NbTiAg2S4 [P63/mmc]
functional: r2SCAN+rVV10
ρ: 5.57 g/cm³
formation energy ΔEcp relative to the most competing phases: 64 meV per atom
atomization energy per atom: 4.77 eV/atom
N(EF): 0.25 per eV per atom

ZrFe5Ge [Cmcm]
functional: r2SCAN
ρ: 7.90 g/cm³
formation energy ΔEcp relative to the most competing phases: 212 meV per atom
atomization energy per atom: 4.75 eV/atom
N(EF): 0.61 per eV per atom